r2SCAN+SOC run on Zr4ZnGaC2 (P-6m2), (11-20) surface, 4.9 Å film finished: electron work function = 3.25 eV
r2SCAN+SOC run on SrRuSi3 (I4mm), (100)-oriented surface, 8.4 Å thick layer finished: electron work function = 3.56 eV
rMS-RPBEl run on BaNiSn2 (R-3m), (11-20)-oriented surface, 8.7 Å thick layer finished: electron work function = 3.14 eV
DFT-PBEsol run on VCoPtPd (I-4m2), (100)-oriented surface, 7.5 Å thick layer (remark: doubtful) finished: electron work function = 4.81 eV
DFT-r2SCAN run on BaYPt2P2 (P-3m1), (11-20)-oriented surface, 10.3 Å thick layer finished: electron work function = 3.53 eV
DFT-r2SCAN run on Cu2HgSiSe2Te2 (Fmm2), (110) surface, 8.9 Å film finished: electron work function = 5.37 eV
DFT-HSE06 run on Zr4AuAs (P4/mcc), (101)-oriented surface, 4.2 Å thick layer finished: electron work function = 3.65 eV
HSE12s run on MnFe2Pt (I4/mmm), (100) surface, 5.4 Å film (remark: not the ground state) finished: electron work function = 4.11 eV
DFT-PBEsol run on YCu2Zn (Pnma), (100)-oriented surface, 3.4 Å thick layer finished: electron work function = 3.75 eV
optPBE-vdW run on InBi (P-6m2), (11-20) surface, 8.6 Å film finished: electron work function = 4.27 eV
DFT-r2SCAN run on Ti2NbAl3 (P-3m1), (10-10)-oriented surface, 7.8 Å thick layer finished: electron work function = 4.07 eV
DFT-PBEsol run on ThNiAl (P-62m), (10-10)-oriented surface, 12.0 Å thick layer finished: electron work function = 3.05 eV
DFT-PBEsol run on IrAl3 (P63/mmc), (0001) surface, 11.6 Å film finished: electron work function = 3.69 eV
optB88-vdW run on Nb2Ru (I4/mmm), (001)-oriented surface, 4.8 Å thick layer finished: electron work function = 3.89 eV
rev-vdW-DF2 run on La5As4Bi (I4/mmm), (110)-oriented surface, 6.2 Å thick layer (remark: doubtful) finished: electron work function = 3.71 eV
BLYP run on HfCrSi (Pnma), (100)-oriented surface, 13.3 Å thick layer finished: electron work function = 3.10 eV